DFT results

SrRuO4 (space group I41/amd)
functional: r2SCAN
largest local spin moment inside an integration sphere: 0.78 μB

Mg₅RhPt₆ (space group #71)
functional: r2SCAN
reflectance at 450 nm: 59 %
reflectance at 550 nm: 62 %
reflectance at 633 nm: 65 %
reflectance at 650 nm: 65 %